{"formula": "otherwise H-covered (11-20) surface of 4H-SiC", "case": "reaction CH3* + H* → CH4(g) (recombinative desorption) at two bonded surface atoms (Si-CH3 and C-H), 1.07 nm² cell", "xc": "ωB97M-V//r²SCAN+rVV10", "remark": "r2SCAN+rVV10 missed its lab check on barriers", "activation barrier [eV]": 3.69, "reverse barrier (from the adsorbed products) [eV]": 1.04}
{"formula": "alpha-quartz silicon(IV) oxide", "sg": "P3221", "case": "O vacancy neighboring H at an interstitial site, charge 0, spin 1/2, about C1 symmetry, nucleus: H with 1 Si at 1.45 Å, part of the defect, 2.79 Å from the atom with the most spin", "xc": "DD-PBE0 on HSE06 geometries", "remark": "this charge is never the stable one", "isotropic ¹H hyperfine coupling a [MHz]": 0.91, "axial ¹H hyperfine coupling b (A∥ = a + 2b) [MHz]": 1.52, "net spin on the atom (in its Voronoi cell) [electrons]": 0.001}
{"formula": "non-crystalline In-Ga oxide of metal composition In:Ga = 1:1", "case": "O atom (bonded to 1 In and 2 Ga; to 1 In and 3 Ga without the defect; 2.20 Å from the defect) at an O vacancy holding two H (charge +2; as one H on metal and a hydroxyl; the missing O was bonded to 1 In and 2 Ga; nearest metals In at 2.0 Å, Ga at 2.2 Å, Ga at 2.2 Å, Ga at 3.2 Å and In at 3.3 Å)", "xc": "r2SCAN meta-GGA", "remark": "such values missed their lab check; a learned potential made the glass; the structure isn't a minimum in HSE06", "quadrupole coupling C_Q of ¹⁷O [MHz]": 4.22, "field-gradient asymmetry η": 0.89}
{"formula": "gaseous ScH(NHMe)2", "case": "name: hydridobis(methylamido)scandium", "xc": "binary-encounter-Bethe (BEB) theory on Hartree-Fock orbitals with an ωB97M-V threshold", "remark": "not checked against measurements; Hartree-Fock's electronic state may differ from DFT's", "electron-impact ionization rate coefficient (Maxwellian electrons, kT = 2 eV) [m³/s]": 5.8e-16, "electron-impact ionization rate coefficient (Maxwellian electrons, kT = 3 eV) [m³/s]": 4e-15, "electron-impact ionization rate coefficient (Maxwellian electrons, kT = 5 eV) [m³/s]": 2.3e-14, "electron-impact ionization rate coefficient (Maxwellian electrons, kT = 10 eV) [m³/s]": 1.1e-13}
{"formula": "Ti(HN(CH3)2)(N(CH3)2)(NH2) adsorbed on N/Ti-terminated TiN(100)", "xc": "rev-vdW-DF2", "remark": "this method missed its lab check", "formation energy (against Ti(s), CH4(g), NH3(g) and H2(g)) [eV]": 0.83}
{"formula": "electron-impact ion-pair formation from gas-phase C2F3 giving C2F2⁺ and F⁻", "case": "parent molecule: trifluorovinyl radical", "xc": "B2GP-PLYP-D3(BJ)//ωB97X-D3(BJ)", "remark": "not checked against measurements", "thermochemical threshold energy at 0 K [eV]": 10.72}
{"formula": "aqueous reaction Si(NH2)2NH(SiH2NH)2 (ring cluster model of silicon nitride) + H3O⁺ with acid hydrolysis of the Si–N bond at Si(NH2)2-NH", "case": "3 further explicit waters, etchant at 1 mol/L, associative path", "xc": "r²SCAN-D4/SMD//B3LYP-D4", "remark": "this method missed its lab check; the change with temperature is unreliable; probably overstates the barrier, as another protonated group would leave first; another path, with a much lower barrier, may be taken instead; ωB97M-V's Si-N barriers are far below those from measured etch rates", "log10 of the Eyring rate per bond in s⁻¹ (80 °C, 1 mol/L of etchant)": 4.5, "log10 of the Eyring rate per bond in s⁻¹ (160 °C, 1 mol/L of etchant)": 5.8}
{"formula": "BH3(ads) → BH2(ads) + H(ads) on Rh(111) at a B precoverage of 23.8 nm⁻²", "case": "1.01 nm² cell", "xc": "r²SCAN+rVV10//rev-vdW-DF2", "remark": "the same calculation in rev-vdW-DF2 missed its lab check on clean surfaces' barriers; the surface itself rearranges; the layer rearranges into a lower form than its reference; an adsorbed state may be short-lived; the layer has a lower arrangement that the search missed; counts from the reactant's rearranged layer; the top may be too high, as its layer is in a higher form than the reactant's; the slab's lower magnetic state isn't used", "activation barrier from the adsorbed reactant [eV]": 0.21, "reverse activation barrier from the separately adsorbed products [eV]": 0.09}
{"formula": "monoclinic HfO2(001) on amorphous SiO2", "case": "added Hf atom (bonded to 6 O at 1.96 to 2.55 Å; 1.0 Å into the amorphous SiO2 from the interface) at interstitial Hf (charge +2; 1.0 Å into the amorphous SiO2 from the interface) in a stack", "xc": "HSE06 ΔSCF", "remark": "atoms' shifts narrowly missed their lab check; one small model of the interface; includes a wider rearrangement of the stack; atoms move off their sites; the frozen core made Hf's shifts 21% too large in test molecules; includes this model's interface dipole", "core-level Hf 4f binding-energy shift (relative to the mean line inside the monoclinic HfO2 without the defect) [eV]": 1.26}
{"formula": "porous organosilicate glass (SiCOH) with a CH3:Si ratio of 2:3 (Si27C18O45H54 model)", "case": "reaction Si-CH3 + H2 → Si-H + CH4 of one molecule with one Si-CH3 bond, at one 1.84 Å bond picked for a low transition state, with the attacked Si bonded to 3 O and 1 C, and the leaving C to 3 H and 1 Si at angles of 110°, 111° and 111° to the bond", "xc": "r²SCAN+rVV10", "remark": "this method missed its lab check on reaction energies; the glass is a bond-switching model", "free energy of reaction (each gas at 1 bar, with the by-product removed to the gas, 25 °C) [eV]": 0.02, "free energy of reaction (each gas at 1 bar, with the by-product removed to the gas, 400 °C) [eV]": -0.02, "free energy of reaction (each gas at 1 bar, with the by-product removed to the gas, 900 °C) [eV]": -0.02}
{"formula": "the aqueous cleavage of the Si-N bond of Si(NH2)3-NHSi(CH3)3 (a cluster model of SiCN) by HF with H3O⁺", "case": "3 further explicit waters, etchant at 1 mol/L, its parts already together, a second alternative to the lowest path found, associative path", "xc": "LC-ωPBE-D3(BJ)/SMD//B3LYP-D4", "remark": "this method missed its lab check; ωB97M-V's Si-N barriers are far below those from measured etch rates", "Gibbs energy barrier at 25 °C (largest rise from the reactants or any minimum reached first) [kJ/mol]": 53.4}
{"formula": "reaction PbOCl2(g) + e⁻ → PbOCl(g) + Cl⁻(g)", "xc": "B2GP-PLYP-D3(BJ)//ωB97X-D3(BJ)", "remark": "not checked against measurements", "thermochemical threshold energy at 0 K [eV]": -1.86}
{"formula": "CH2CHCCH* on NiSi(010) (Ni/Si termination, cell with b < a < c)", "xc": "optB88-vdW//rev-vdW-DF2", "remark": "the same calculation in rev-vdW-DF2 missed its lab check on binding energies", "harmonic free energy of adsorption at 10 Pa (200 °C) [eV]": -1.81, "harmonic free energy of adsorption at 10 Pa (300 °C) [eV]": -1.49, "harmonic free energy of adsorption at 10 Pa (400 °C) [eV]": -1.18}
{"formula": "zincblende GeSi", "case": "Ag substituting for Si", "xc": "r2SCAN meta-GGA", "remark": "this charge state isn't settled", "distance from the Ag atom to its nearest neighbour, Ge (charge +1) [Å]": 2.47, "displacement of the Ag atom from the lattice site (charge +1) [Å]": 0.08}
{"formula": "In-Ga-Zn oxide (amorphous, 1:2:1 metal atomic ratio)", "case": "Zn atom (neighbours O at 1.95, 1.98, 2.01 and 2.04 Å; nearest metal Ga at 3.01 Å; 3.17 Å from the defect) at interstitial H (charge 0; as H on metal; nearest metals Zn at 1.6 Å, Ga at 2.6 Å, Zn at 3.2 Å, Ga at 3.4 Å and In at 3.4 Å)", "xc": "r2SCAN meta-GGA", "remark": "a learned potential made the glass; the structure isn't a minimum in HSE06; the isotropic part lacks core polarization; this form is never the stable one in HSE06", "isotropic ⁶⁷Zn hyperfine coupling [MHz]": -7.0, "principal ⁶⁷Zn hyperfine value (smallest in size) [MHz]": -6.2, "principal ⁶⁷Zn hyperfine value (middle in size) [MHz]": -6.9, "principal ⁶⁷Zn hyperfine value (largest in size) [MHz]": -7.9}
{"formula": "intermediate on the gas-phase potential energy surface for RhCl(CO)2 + Si2H6 → Rh(SiH3)(CO)2 + SiH3Cl", "case": "singlet, whose only reacting bonds are the old Rh-Cl and the new Rh-Si, off the path", "xc": "ωB97M-V//ωB97X-D3(BJ)", "remark": "not checked against measurements", "enthalpy at 298 K relative to the separated reactants [kJ/mol]": -131.0}
{"formula": "Ti3SiC2", "sg": "P63/mmc", "case": "r2SCAN structure", "xc": "r2SCAN meta-GGA", "product ρλ of resistivity and mean free path (constant mean free path, along a) [×10⁻¹⁶ Ω m²]": 15.4, "product ρλ of resistivity and mean free path (constant mean free path, along c) [×10⁻¹⁶ Ω m²]": 14.3, "product ρλ of resistivity and mean free path (constant mean free path, from the conductivity's mean over directions) [×10⁻¹⁶ Ω m²]": 15.0}
{"formula": "tetragonal (P42/nmc) ZrO2 with Ga on 3.12% of the cation sites and F on 1.56% of the anion sites", "case": "stress-free, one quasi-random Zr31GaO63F cell", "xc": "r²SCAN+rVV10", "density [g/cm³]": 6.064, "effective polar phonon frequency [cm-1]": 206}
{"formula": "clean (110) facet of rutile-structured SnO2", "case": "reaction Sn* + 4 Hacac(g) → Sn vacancy holding 4 H + Sn(acac)4(g) at a top Sn atom (originally bonded to 5 O), 1.29 nm² cell", "xc": "rev-vdW-DF2//r²SCAN+rVV10", "remark": "r2SCAN+rVV10 missed its lab check on which materials etch; sensitive to the slab's thickness", "overall reaction energy per atom removed [eV]": -0.84}
{"formula": "gaseous EtCp", "case": "name: ethylcyclopentadienyl radical", "xc": "binary-encounter-Bethe (BEB) theory on Hartree-Fock orbitals with an ωB97M-V threshold", "remark": "its ionization threshold is unsure", "peak total electron-impact ionization cross section [Å²]": 16.0}
{"formula": "cubic elemental silicon", "sg": "Fd-3m", "case": "cleavage fracture on a (100) plane decorated with P_Si substitutional defects, 1.69 P per nm² or 1 per 4 primitive cells of the plane, neutral cell, cut between atomic planes 1.36 Å apart", "xc": "HSE06 on r²SCAN geometries", "remark": "not checked against measurements", "change in the relaxed work of separation per P atom (its segregation energy from the crystal to the new surface, negative if it embrittles) [eV]": -1.52, "relative change in the relaxed work of separation (from the pure crystal's) [%]": -14.3, "relaxed work of separation (both faces together) [J/m²]": 2.46}
{"formula": "Ce(C4H4O6)(H2O)6⁺ (aq)", "case": "dodecahedral, doublet, ligand bound by 2 carboxyl O, protonated at alcohol O ×2; ligand, in any protonation state: L-tartrate", "xc": "B3LYP-D4/C-PCM with 12 explicit outer waters", "mean bond length from Ce to the ligand's carboxyl O [Å]": 2.544, "mean bond length from Ce to water [Å]": 2.603, "number of hydrogen bonds donated to the outer waters": 10, "number of hydrogen bonds accepted from the outer waters": 9}
{"formula": "P-doped Σ9 (114)[1-10] symmetric tilt grain boundary in bcc Mo", "case": "substituting for Mo, 1.19 solute atoms per nm²", "xc": "r²SCAN + Landauer transport", "remark": "this method missed its lab check on pure metals' clean boundaries; may not be converged", "specific resistance added to the clean boundary's [fΩ m²]": -0.045, "specific resistance [fΩ m²]": 0.845, "mean electron reflection probability [%]": 51.0, "Landauer conductance per area [×10¹⁵ S/m²]": 0.6029}
{"formula": "surface step SiH3OC(CF3)(CHC(CF3)(O))* → SiH2OC(CF3)(CHC(CF3)(O))* + H* on the Cu(111) surface", "xc": "harmonic transition-state theory on r²SCAN+rVV10//rev-vdW-DF2", "remark": "the same calculation in rev-vdW-DF2 missed its lab check on barriers; it probably has a faster way to split", "log10 of the forward rate constant in s⁻¹ (200 °C)": 13.0, "log10 of the forward rate constant in s⁻¹ (300 °C)": 13.1, "log10 of the forward rate constant in s⁻¹ (400 °C)": 13.0, "log10 of the backward rate constant in s⁻¹ (300 °C, per site at unit coverages)": 9.8, "log10 of the reaction probability per collision from the gas (300 °C)": 0.0}